Computed values

When Cs2Se2S (space group Pmc21) is calculated with r2SCAN, the K0 is 13 GPa.
When Bi₂SrO₆ (space group P3̄1m, trigonal) is calculated with r2SCAN, the K0 is 83 GPa.
We ran r2SCAN on Co₃DyB₂ (space group P6/mmm, hexagonal) and found that its K0 is 214 GPa.
When La4In3 (space group R-3) is calculated with r2SCAN, the K0 is 41 GPa.
When TaZrTe₆ (space group Pm, monoclinic) is calculated with r2SCAN+D4, the K0 is 39 GPa.
When Mo3N4 (space group Pnnm) is calculated with r2SCAN, the K0 is 274 GPa.
We ran r2SCAN+rVV10 on alpha-gallium germanium telluride and found that its K0 is 33 GPa.
We ran r2SCAN on ZrPd₂S₄ (space group I4₁/a, tetragonal) and found that its K0 is 118 GPa.
We ran r2SCAN on VGe2 (space group I4/mmm) and found that its K0 is 145 GPa.
We ran r2SCAN+rVV10 on SnO₂ (stannic oxide) (space group Fd3̄m, cubic) and found that its K0 is 88 GPa. Experimentally, SnO2 (rutile, P42/mnm) has a bulk modulus of 212.3 GPa.
When Tc₂Sc (space group I4/mmm, tetragonal) is calculated with r2SCAN, the K0 is 185 GPa.
We ran r2SCAN+rVV10 on CuAg₂SbTe₄ (space group I4̄2m, tetragonal) and found that its K0 is 49 GPa.
We ran r2SCAN on Be16BC7 (space group R-3m) and found that its K0 is 198 GPa.
When AuBa₂P (space group P2₁/m, monoclinic) is calculated with r2SCAN+rVV10, the K0 is 39 GPa.
We ran r2SCAN on Mg₁₄Sc₂N₃ (space group P3̄m1, trigonal) and found that its K0 is 56 GPa.
When CdHgTl₂O₄ (space group P4/mmm, tetragonal) is calculated with r2SCAN, the K0 is 117 GPa.
When W₂Ta₂Ba₃K₂O₁₅ (space group P3̄m1, trigonal) is calculated with r2SCAN, the K0 is 87 GPa.
When Al₂Ba₃Ge₄ (space group P31m, trigonal) is calculated with r2SCAN, the K0 is 46 GPa.
We ran r2SCAN on NbNaO₂ (space group P6₃/mmc, hexagonal) and found that its K0 is 163 GPa.
We ran r2SCAN on WAlO₄ (space group Immm, orthorhombic) and found that its K0 is 258 GPa.
When VMgLiO₄ (space group Imma, orthorhombic) is calculated with r2SCAN+U, the K0 is 125 GPa.
When BiSnAl₃KSb₃ (space group P3m1, trigonal) is calculated with r2SCAN, the K0 is 35 GPa.
We ran r2SCAN+U on InMnRb₆O₆ (space group P1̄, triclinic) and found that its K0 is 34 GPa.
We ran r2SCAN on Be₃Si₂O₇ (space group P2₁, monoclinic) and found that its K0 is 120 GPa.